{"compound": "BaAl2HfO6", "space_group": "R32", "system": "at 3 GPa", "method": "DFT-PBE", "hole mass (harmonic mean over directions) [m_e]": 1.076}
{"compound": "ordered Ba₀.₅Ca₀.₅TiO₃", "space_group": "Amm2", "method": "mBJ", "calculated band gap [eV]": 3.00}
{"compound": "ordered In₀.₄Ga₀.₆P₀.₄As₀.₆", "space_group": "Imm2", "method": "DFT-PBE", "formation energy [eV/atom]": -0.29}
{"compound": "ordered W₀.₂₅Mo₀.₇₅N", "space_group": "P2/m", "system": "+3% uniaxial strain along [010]", "method": "DFT-PBE", "lattice constant a [Å]": 4.910, "lattice constant b [Å]": 2.943, "lattice constant c [Å]": 5.677, "density [g/cm³]": 10.68, "mean distance to the nearest neighbour [Å]": 2.180, "shortest distance from W to its first shell of neighbours [Å]": 2.173}
{"compound": "TiSi₂O₆", "space_group": "C222", "system": "at 2 GPa", "method": "DFT-PBEsol", "volume [Å³/atom]": 15.4}
{"compound": "W2MoGe3Si3", "space_group": "I4mm", "method": "DFT-PBEsol", "volume [Å³/atom]": 14.1}
{"compound": "Sr₂InSbN₄", "space_group": "C2/m", "system": "+0.75% biaxial strain in the (001) plane", "method": "DFT-PBE", "energy relative to the unstrained cell [meV/atom]": 1.003, "mean in-plane stress, positive in tension [GPa]": 1.516}
{"compound": "dibismuth tritelluride", "system": "2D sheet, +2.25% biaxial strain in its plane", "method": "PBE+D4", "ionization potential [eV]": 5.48}
{"compound": "BaCdN₂C₂S₂Cl₂", "space_group": "Pm", "method": "SevenNet-l3i5 (machine-learned potential)", "shear modulus (Hill average) [GPa]": 4.63, "Young's modulus (Hill average) [GPa]": 12.08, "Poisson's ratio (Hill average)": 0.303, "longitudinal speed of sound in a polycrystal [km/s]": 2.405, "transverse speed of sound in a polycrystal [km/s]": 1.279, "elastic Debye temperature [K]": 144.3}
{"compound": "Hg₂BeTe₃", "space_group": "Imm2", "method": "DFT (LDA)", "remark": "doubtful: it includes the strain energy of another functional's geometry", "formation energy [eV/atom]": -0.15}
{"compound": "PbZrO2Se", "space_group": "P4/mmm", "system": "at 15 GPa", "method": "DFT-PBE", "remark": "doubtful: the cell may not be fully relaxed", "volume [Å³/atom]": 17.0}
{"compound": "HfSnS₂Se₂", "system": "2D sheet, +0.5% uniaxial strain along a shortest lattice vector", "method": "DFT-PBE", "calculated band gap [eV]": 0.00}
{"compound": "TmMn₆S₈", "space_group": "P1", "method": "DFT-PBE", "volume [Å³/atom]": 15.8}
{"compound": "NbW", "space_group": "Pm-3m", "method": "DFT-PBE", "elastic constant C44 [GPa]": 65.51, "Poisson's ratio (Hill average)": 0.349, "longitudinal speed of sound in a polycrystal [km/s]": 5.006, "transverse speed of sound in a polycrystal [km/s]": 2.408, "elastic Debye temperature [K]": 313.5}
{"compound": "ordered CsCl₀.₅Br₀.₅", "space_group": "P4/mmm", "method": "DFT-PBE", "elastic constant C33 [GPa]": 29.74, "elastic constant C44 [GPa]": 4.52, "Poisson's ratio (Hill average)": 0.280, "longitudinal speed of sound in a polycrystal [km/s]": 2.380, "transverse speed of sound in a polycrystal [km/s]": 1.315, "elastic Debye temperature [K]": 127.8}
{"compound": "Zr₂WC₃", "space_group": "I4/mmm", "method": "MACE-MPA-0 (machine-learned potential)", "remark": "without LO-TO splitting", "highest zone-center phonon [cm-1]": 647}
{"compound": "AgCu₂Sn", "space_group": "Fm3̄m", "system": "+3% biaxial strain in the (111) plane", "method": "LDA (VWN)", "density of states within about 0.2 eV of the Fermi level [states/eV per atom]": 0.244, "mean Fermi velocity [10⁵ m/s]": 10.61}
{"compound": "scandium thiophosphate", "space_group": "I4̄", "method": "AM05", "formation energy [eV/atom]": -0.74}
{"compound": "InAl3N4", "space_group": "Cm", "system": "-3% uniaxial strain along [010]", "method": "DFT-PBEsol", "remark": "doubtful", "hole mass (harmonic mean over directions) [m_e]": 0.981}
{"compound": "Hf₄Nb", "space_group": "P3̄m1", "method": "DFT-PBE", "density of states within about 0.2 eV of the Fermi level [states/eV per atom]": 0.863}
{"compound": "Al4P2AsSb", "space_group": "Pmm2", "system": "at 1.5 GPa", "method": "DFT-PBE", "lattice constant a [Å]": 4.026, "lattice constant b [Å]": 8.062, "lattice constant c [Å]": 5.698, "density [g/cm³]": 3.291, "mean distance to the nearest neighbour [Å]": 2.436}
{"compound": "Li₂ZrWO₆", "space_group": "R3", "method": "DFT-PBE", "hole mass (harmonic mean over directions) [m_e]": 2.241}
{"compound": "ordered W₀.₂₅Mo₀.₇₅Se₀.₂₅Te₁.₇₅", "space_group": "P3m1", "system": "-1.5% biaxial strain in the (0001) plane", "method": "r2SCAN+rVV10", "volume [Å³/atom]": 24.4}
{"compound": "ordered AlP₀.₂As₀.₈", "space_group": "I4̄m2", "method": "hybrid DFT (HSE06)", "calculated band gap [eV]": 2.12}